DFT results

According to r²SCAN, Mg3Ir4Al7 (C2/m) has a single-crystal elastic constant C11 of 235 GPa, a single-crystal elastic constant C12 of 78.8 GPa, a single-crystal elastic constant C13 of 107 GPa, a single-crystal elastic constant C22 of 241 GPa, a single-crystal elastic constant C23 of 73.2 GPa and a single-crystal elastic constant C33 of 178 GPa.
According to r²SCAN, Y2Ga6Al (P-3m1) has a 3p-projected electron count per Al site in the occupied bands of 2.0 and an occupied Al 3p band center relative to the Fermi level of -4.33 eV.
According to r²SCAN, ordered Mg0.5Zn1.5Ir (Cmmm) has an EFG tensor eigenvalue V_zz for Mg of 2.52 ×10²¹ V/m², a Mg-site field-gradient asymmetry parameter of 0.37, a Mg NQCC (absolute value) of 12.1 MHz and a highest pure quadrupole resonance frequency of magnesium of 3.54 MHz.
According to r²SCAN, Co4Si (I4/m) has a G of 58.1 GPa, a Young's modulus of elasticity of 157 GPa, a Poisson's ratio σ of 0.35, a density of 8.10 g/cm³, a K of 180 GPa and an elastic anisotropy index Aᵁ of 14.
According to r²SCAN, LaZrZn4 (P6/mmm) has a λ at the reflectance dip of 670 nm and a reflectance R(λ_dip) of 49 %.
According to r²SCAN shifted to the HSE06 gap, LiCl·H2O (Cmcm) has a refractive index in the long-wavelength limit of 1.61, a clamped-ion dielectric permittivity ε(∞) of 2.59, a real part of the complex refractive index at 589 nm of 1.63, a zero-frequency electronic birefringence Δn(0) of 0.029, a Δn at 589 nm of 0.029 and an Abbe number V_d of 56. Experimentally, LiCl(H2O) (tetragonal, P42/nmc) has a refractive index of 1.63 (at 589 nm).
According to r²SCAN+rVV10, CsIn2AcI6 (R3) has an average Bader volume of Cs of 41.2 Å3, an average Bader volume of In of 32.8 Å3, an average Bader volume of Ac of 27.7 Å3 and an average Bader volume of I of 56.2 Å3.
At the r²SCAN level, VW3Cr2B4 (Amm2) shows a mean Bader charge on vanadium atoms of 1.17 e, a mean Bader charge on tungsten atoms of 0.73 e, a mean Bader charge on chromium atoms of 0.52 e and a mean Bader charge on boron atoms of -1.10 e.
At the r²SCAN+rVV10 level, AgIn4SbSe8 (R3m) shows a PDOS(E_F) of silver 4d orbitals per eV per atom of Ag of 0.022, a PDOS(E_F) of indium 5s orbitals per eV per atom of In of 0.007, a PDOS(E_F) of indium 5p orbitals per eV per atom of In of 0.006, a PDOS(E_F) of antimony 5s orbitals per eV per atom of Sb of 0.19, a PDOS(E_F) of antimony 5p orbitals per eV per atom of Sb of 0.026 and a PDOS(E_F) of selenium 4p orbitals per eV per atom of Se of 0.10.
According to r²SCAN, Li4RaB2N4 (C2/c) has a hole effective mass at 9° from the c* axis of 0.73 m_e, a hole effective mass at 9° from the a axis of 2.3 m_e and a hole effective mass along [010] of 5.1 m_e.
According to r²SCAN, Ba2AuScO6 (Fm-3m) has a bulk-to-shear modulus ratio of 1.69, a longitudinal wave velocity of 6.04 km/s, a shear-wave speed c_s of 3.47 km/s, a mean sound velocity v_m of 3.86 km/s, a Debye temperature of 480 K and a minimal lattice thermal conductivity (k_min) of 1.3 W/m·K.
At the r²SCAN+rVV10 level, AgGa(IO3)4 (P-1) shows an average Bader volume of Ag of 17.8 Å3, an average Bader volume of Ga of 6.8 Å3, an average Bader volume of I of 15.9 Å3 and an average Bader volume of O of 13.8 Å3.
At the r²SCAN level, HfPdAg (I4mm) (remark: metallic, and in good metals electrons carry most of the heat) shows a bulk-to-shear modulus ratio of 2.61, a longitudinal wave velocity of 4.32 km/s, a shear-wave speed c_s of 2.17 km/s, a mean sound velocity v_m of 2.44 km/s, a Debye temperature of 279 K and a minimal lattice thermal conductivity (k_min) of 0.71 W/m·K.
According to r²SCAN, Sc2Mg3Zr2 (Cmmm) has an energy width ΔE of the hyperbolic window of 0.00 eV and an average imaginary part of the interband relative permittivity (800–2500 nm) of 52.
According to r²SCAN+rVV10, Ba2GeTe5 (Cm) has an n-type DOS effective mass of 0.62 m_e, an effective density of states at the conduction band edge at 300 K of 1.2e+19 per cm³, a splitting between the lowest and second-lowest conduction bands of 0.60 eV, an effective mass of a hole (m*_h) of 0.28 m_e, a hole density-of-states effective mass of 0.64 m_e and an effective DOS N_v (T = 300 K) of 1.3e+19 per cm³.
According to r²SCAN, Mg5Pt4Cu (P4/mmm) has a bare intraband plasma frequency ħω_p of 6.57 eV, a smallest principal value of unscreened ħω_p of 6.16 eV, a lowest plasmon energy ħω_pl of 15.61 eV, a Q_LSP (−ε′/ε″) at 633 nm of 0.83, a solar absorptance at zero transmittance of 27 % and a visible transmittance T_vis at a film thickness of 10 nm of 27 %.
According to r²SCAN, Ti2Pd3 (Cmcm) has a bulk modulus B of 171 GPa.
According to r²SCAN+SOC, TlInP2S7 (C2) has a spin-orbit-induced spin splitting in the valence band of 6 meV, a spin-orbit-induced spin splitting in the conduction band of 15 meV and a conduction-band spin-splitting constant α of 0.25 eV Å.
At the r²SCAN level, Ce2TaMoN6 (P21/c) shows a 5d-projected electron count per Ce site in the occupied bands of 1.5, an occupied Ce 5d band center relative to the Fermi level of -4.09 eV, a 4f-projected electron count per Ce site in the occupied bands of 1.0, an occupied Ce 4f band center relative to the Fermi level of -1.95 eV, a 5d-projected electron count per Ta site in the occupied bands of 2.6 and an occupied Ta 5d band center relative to the Fermi level of -4.47 eV.
According to r²SCAN, Li3CrH6 (R-3c) has a calculated minimum vertical gap between the valence and conduction bands of 3.10 eV.
According to r²SCAN, HfCu5Al7 (Imm2) has an electronic density of states N(E_F) with SO coupling of 0.22 per eV per atom and a binding energy per atom relative to free atoms (SOC included) of 4.20 eV atom⁻¹.
At the r²SCAN+U level, NaFe(PO4)F (Pbcn) shows a 3d-projected electron count per Fe site in the occupied bands of 5.6, a centre of gravity of the occupied Fe 3d states with respect to the top of the valence band of -5.81 eV, a 3p-projected electron count per P site in the occupied bands of 1.1, a centre of gravity of the occupied P 3p states with respect to the top of the valence band of -4.79 eV, a 2p-projected electron count per O site in the occupied bands of 5.1 and a centre of gravity of the occupied O 2p states with respect to the top of the valence band of -2.65 eV.
At the r²SCAN+U level, MgVO3 (Pnma) shows a 3d-projected electron count per V site in the occupied bands of 2.9, a centre of gravity of the occupied V 3d states with respect to the top of the valence band of -3.67 eV, a 2p-projected electron count per O site in the occupied bands of 5.1 and a centre of gravity of the occupied O 2p states with respect to the top of the valence band of -3.76 eV.
At the r²SCAN level, La2Ag2In3 (Cmcm) shows a worst-axis resistivity scaling figure of merit ρ_0 × λ of 28.0 ×10⁻¹⁶ Ω m².